CaCuMg (Pbcm) was studied in vdW-DF2, where its density of states within about 0.4 eV of the Fermi level equals 0.544 states/eV per atom. PtCu5 (Cm) was studied in HSE, where its density of states within about 0.4 eV of the Fermi level equals 0.266 states/eV per atom. A Si substitutional on C in C3N4OZr8 (R-3m) (1 in 6) was studied in HISS, where its density of states within about 0.4 eV of the Fermi level equals 0.222 states/eV per atom. Within WC, a neutral In-on-Ag antisite (next to 12 Ag) in Ag5Au3In4 (P3m1) (48-atom cell) is found to have a density of states within about 0.4 eV of the Fermi level of 0.315 states/eV per atom. A neutral Pd vacancy in PdZn3 (C2/m) (32-atom cell) was studied in WC, where its density of states within about 0.4 eV of the Fermi level equals 0.292 states/eV per atom. Ti3Zn8Zr (P3m1) was studied in r2SCAN+D3(BJ)-ATM, where its density of states within about 0.4 eV of the Fermi level equals 0.435 states/eV per atom, its spin polarisation near the Fermi level equals -7.38 % and its largest spin moment on one atom equals 1.420 μB. A neutral Co vacancy (site 4 of 4) in Co8NbTa2W (P3m1) (36-atom cell) was studied in r2SCAN+rVV10, where its density of states within about 0.4 eV of the Fermi level equals 1.096 states/eV per atom, its spin polarisation near the Fermi level equals -21.24 %, its net spin moment of the cell equals 41.81 μB and its largest spin moment on one atom equals 1.834 μB. Within r²SCAN, Cu3NPd (Pm-3m) is found to have a density of states within about 0.4 eV of the Fermi level of 0.109 states/eV per atom.